RPBE//rev-vdW-DF2 gives surface decomposition of CH₃CHCHC(CH₃)O* to CH₃CCHC(CH₃)O* + H* on the Al termination of Ni₂Al₃(101̄1) (remark: not checked against measurements) a reaction energy E_rxn, non-interacting separate adsorbates of 0.51 eV.
rev-vdW-DF2//r²SCAN+rVV10 gives the reaction CH3* + H* → CH4(g) (recombinative desorption) at two top atoms that face each other across a trough (In-CH3 and Sb-H) on InSb (110) surface, otherwise clean (1.80 nm² slab cell) (remark: not checked against measurements) a ΔE to the non-interacting products (reaction energy) of -1.08 eV, a reaction energy with products still adsorbed of -1.22 eV and a desorption energy of the volatile product of 0.14 eV.
optB88-vdW//rev-vdW-DF2 predicts that the reaction HI* → H* + I* on Mo(110) precovered with 4.5 N(CH3)2 per nm² (1.12 nm² cell) (remark: not checked against measurements; the layer rearranges into a higher form than its reference, and a lower one may exist) has a reaction energy E_rxn, non-interacting separate adsorbates of -2.33 eV.
r²SCAN+rVV10//rev-vdW-DF2 predicts that SiH₄* → SiH₃* + H* on O-precovered, Si-terminated tetragonal WSi₂(112) (14.5 O/nm²) (simulation cell of 1.24 nm² in the surface plane) (remark: not checked against measurements; the surface itself rearranges; the layer rearranges into a lower form than its reference; the layer has a lower arrangement that the search missed; may include a further rebuilding of the surface) has a reaction energy E_rxn, non-interacting separate adsorbates of -0.30 eV.
rev-vdW-DF2 predicts that the elementary step SiCl₂CH₃* → CH₃* + SiCl₂* over Si/Ti-terminated C54-TiSi₂(131) with lattice axes ordered a < b < c (remark: not checked against measurements) has a reaction energy E_rxn, non-interacting separate adsorbates of -0.02 eV.
optB88-vdW//rev-vdW-DF2 gives the reaction CH3OH* + O* → CH3O* + OH* on Ru(0001) precovered with 5.9 O per nm² (1.02 nm² cell) (remark: not checked against measurements) a reaction energy E_rxn, non-interacting separate adsorbates of 0.33 eV.
r²SCAN+rVV10//rev-vdW-DF2 predicts that the reaction AlCl₂F* → AlCl₂* + F* on Al-terminated D023-ZrAl₃(110) (remark: this method puts whole depositions too far uphill) has a reaction energy E_rxn, non-interacting separate adsorbates of 0.32 eV.
r²SCAN on r²SCAN+rVV10 geometries gives the reaction Al-N + NH3 → Al-NH2 + H-N of one molecule with one Al-N bond in a-Al₃O₃N (at a representative 1.91 Å Al–N bond, with the attacked Al coordinated by 1 O and 3 N, and the leaving N by 4 Al at 87°, 113° and 114° to that bond) (remark: the same calculation in r2SCAN+rVV10 missed its lab check on reaction energies; a learned potential made the glass; other bonds change too; the search is unsure in glasses with a metal; the attacked bond doesn't fully break) an energy of reaction from the separated gas molecule and glass, negative when energetically favored of 2.19 eV.
r²SCAN+rVV10//rev-vdW-DF2 predicts that the reaction SiCl3N(CH3)2* → N(CH3)2* + SiCl3* on Co/Si-terminated CoSi2(110) (remark: not checked against measurements) has a reaction energy E_rxn, non-interacting separate adsorbates of -1.12 eV.
ωB97M-V//r²SCAN+rVV10 predicts that the reaction O-H* + O-BCl2* → (O)2BCl* + HCl (later ligand exchange; following O-H* + BCl3 → O-BCl2* + HCl; the grafted B is bonded to one O of the surface) on hydroxyl-terminated α-Al₂O₃(0001), 15.3 bridging OH per nm² (1.37 nm² slab cell) (remark: not checked against measurements) has a ΔE_rxn (separated products, best site found) of -0.17 eV.
rev-vdW-DF2 predicts that the reaction Co(CH3CH(CH3)NCHCNCH(CH3)CH3)* → Co* + CH3CH(CH3)NCHCNCH(CH3)CH3* on Co/Si-terminated CoSi(100) precovered with 12.8 Si per nm² (simulation cell of 1.56 nm² in the surface plane) (remark: this method puts whole depositions too far uphill; the surface itself rearranges; the layer rearranges into a higher form than its reference, and a lower one may exist) has a reaction energy E_rxn, non-interacting separate adsorbates of -0.14 eV.
RPBE//rev-vdW-DF2 predicts that N₂O* dissociation to N₂* and O* on Rh(111) with 1.9 preadsorbed methylcyclopentadienyl groups per nm² (simulation cell of 1.57 nm² in the surface plane) (remark: not checked against measurements) has a reaction energy E_rxn, non-interacting separate adsorbates of -2.50 eV.
rev-vdW-DF2 on r²SCAN+rVV10 geometries predicts that the reaction Ti-O + H2 → Ti-H + H-O of one molecule with one Ti-O bond in a-SrTiO₃ (at one 1.84 Å bond picked for a low product, with the attacked Ti bonded to 5 O, and the leaving O to 1 Ti and 4 Sr at angles of 89°, 95°, 105° and 159° to the bond) (remark: the same calculation in r2SCAN+rVV10 missed its lab check on reaction energies; a learned potential made the glass; other bonds change too; the search is unsure in glasses with a metal; reducing the cations instead may be far more favourable; the attacked bond doesn't fully break) has an energy of reaction from the separated gas molecule and glass, negative when energetically favored of 0.27 eV.
optB88-vdW//rev-vdW-DF2 gives the reaction Hf(N(CH3)2)2Cp(NH)* + H* → Hf(N(CH3)2)Cp(NH)* + HN(CH3)2* on Hf/N-terminated HfN(100) (remark: this method puts whole depositions too far uphill) a reaction energy E_rxn, non-interacting separate adsorbates of 0.46 eV.
optB88-vdW//rev-vdW-DF2 predicts that decomposition of adsorbed Al(CH₃)F to adsorbed AlF and adsorbed CH₃ on the Pt(111) surface (remark: this method puts whole depositions too far uphill; a bond is so stretched that an adsorbate may be little more than its pieces) has a reaction energy E_rxn, non-interacting separate adsorbates of -0.38 eV.
rev-vdW-DF2 gives the reaction NH3* + I* → NH2* + HI* on W(110) (remark: not checked against measurements) a reaction energy E_rxn, non-interacting separate adsorbates of 1.52 eV.